PBE0-D3(BJ)//ωB97X-D3(BJ) run on gas-phase dissociative ionization e⁻ + Mo(NtBu)(OH)2 → Mo(OH)2⁺ + NtBu + 2 e⁻ (remark: not checked against measurements; a ground state's spin is unsure) finished: thermodynamic threshold (T = 0 K) = 11.60 eV
PBEsol (partly with r²SCAN force constants) + T-matrix run on 4H-carborundum (space group No. 186), Hf dopant on a C site, polytype 4H, h site of the C sublattice, uncharged, relaxed geometry with Hf off-center like a vacancy-adjacent interstitial (remark: not checked against measurements; from a small supercell, whose images affect the defect strongly; rough, as it relaxed to another structure than r2SCAN's; that move may be an artifact of one k-point; rough, as its distortion may be an artifact of one k-point) finished: phonon-scattering resonance frequency f_res = 2.1 THz
a collision-limit estimate on CCSD(T)//PBE0-D3(BJ) with Lindemann falloff run on gas-phase reaction CH3CH2CH2CH3 → 2 C2H5 (remark: not checked against measurements) finished: common logarithm of an upper bound to k in s⁻¹ at 300 °C, N2 bath gas at 100 Pa = -12.6
transition-state theory on rev-vdW-DF2//r²SCAN+rVV10 (no better than guessing on published processes) run on bare Ru(0001) versus methylated amorphous SiO2 (a model of SiOCH), with 2.8 Si-CH3 and 1.4 OH per nm², initial uptake of bis(ethylcyclopentadienyl)ruthenium after the inhibitor methoxytrimethylsilane (100 Pa; a layer with a one-molecule gap in each cell wherever it stays), under 10 Pa of precursor (remark: this method missed its lab check on sticking probabilities; first steps on ideal surfaces, not a film's selectivity; one patch of a glass that a learned potential made; the limits are for a further step that takes 1 s or no time; the slab may have a lower form; this approach missed its lab check on selectivity; uptake on Ru(0001) is rough; uptake on SiOCH may be too high) finished: lower bound on the uptake rate on Ru(0001) relative to that on SiOCH at 150 °C, as log10 = 15.2, upper limit of log10 of the uptake rate on Ru(0001) over that on SiOCH at 150 °C = 18.1
hybrid DFT (HSE06) run on corundum (aluminum(III) oxide), Al-site vacancy adjacent to a Ge dopant on an Al site, charge 0, spin 1, about C1 symmetry, nucleus: Al with 6 O at 1.82 to 1.99 Å, 1.94 Å from the atom with the most spin (remark: the ground state is unsure; the isotropic part lacks core polarization) finished: isotropic component of the aluminum-27 hyperfine interaction = -11.3 MHz, axial part b of the aluminum-27 hyperfine interaction (A∥ = A_iso + 2b) = 0.63 MHz
scalar-relativistic r²SCAN run on C–Re pair (neutral atoms, isolated), unrestricted formalism, lowest electronic state obtained finished: expectation value of S² at a separation of 0.5 Å = 0.75, expectation value of S² at a separation of 0.6 Å = 0.75, expectation value of S² at a separation of 0.7 Å = 0.75, expectation value of S² at a separation of 0.8 Å = 3.75, expectation value of S² at a separation of 0.9 Å = 1.08, expectation value of S² at a separation of 1 Å = 3.76
RPBE//rev-vdW-DF2 run on the reaction RuCl4* + AlH2* → AlH2Cl* + RuCl3* on Ru(0001) (remark: this method puts whole depositions too far uphill) finished: energy of reaction with all species adsorbed separately = -0.75 eV
r²SCAN+rVV10+SOC run on vanadium on B's site in free-standing monolayer h-BN (remark: the conduction band edge is a weakly bound state; such values missed their lab check) finished: (+1/0) donor level below the conduction band = 4.48 eV, (0/−1) acceptor level below the conduction band = 1.46 eV
RPBE//rev-vdW-DF2 run on reaction Rh(acac)3(g) + 24 O3(g) → Rh(s) + 15 CO2(g) + 21/2 H2(g) + 24 O2(g), acac: acetylacetonate (remark: this method missed its lab check, putting depositions too far uphill) finished: electronic contribution to the reaction energy = -81.55 eV, ΔG_rxn (200 °C, each gas at 1 bar) = -99.02 eV, ΔG_rxn (300 °C, each gas at 1 bar) = -102.31 eV, ΔG_rxn (400 °C, each gas at 1 bar) = -105.57 eV
DFT (LDA) run on perovskite polymorph of SrTiO3, (110) film clamped to the lattice of SrRuO3, space group Cc, pseudocubic axes a ≤ b (remark: not checked against measurements; functionals disagree on how polar it is; the cell is polar, so this may be a frozen ferroelectric's response; omits the quantum motion that keeps real SrTiO3 non-polar) finished: polarization estimated from nominal ionic charges = 2.9 μC/cm²
r²SCAN+rVV10 run on OH-terminated m-HfO2(-111) (terminal OH: 2.3 nm⁻², bridging OH: 2.3 nm⁻²), Hf atom (in C9H17HfN2O3; bonded to 2 N and 3 C, and to 2 O of the surface) of the adsorbed product of the step O-Hf(C5H5)(NMe2)2* + O3 → O-Hf(NMe2)2(C5H5O3)* (earlier: HfCp(NMe2)3 binds at O-H and loses NMe2 as HNMe2), coverage = 0.76/nm2 (remark: the product may have lower forms) finished: perpendicular height above the outermost heavy atom of the adsorbate-free substrate = 0.9 angstrom
DFT (r2SCAN) run on hafnium zirconate (HfZrO4) (space group No. 7), O-site vacancy adjacent to an Al dopant on a Hf site, +1 charge state, polar o-phase, Hf and Zr ordered on alternate (001) planes, O site with O–Hf = 2.04–2.13 Å (×2) and O–Zr = 2.17 Å (×1) finished: q_Bader(O) for one atom 3.1 Å from the defect center = -1.42 e, mean Bader charge on 2 O atoms at 3.2 Å from the defect centre = -1.32 e, q_Bader(Zr) for one atom 3.2 Å from the defect center = 2.63 e, q_Bader(Hf) for one atom 3.3 Å from the defect center = 2.61 e, mean Bader charge on 2 O atoms at 3.4 Å from the defect centre = -1.35 e, q_Bader(Zr) for one atom 3.4 Å from the defect center = 2.68 e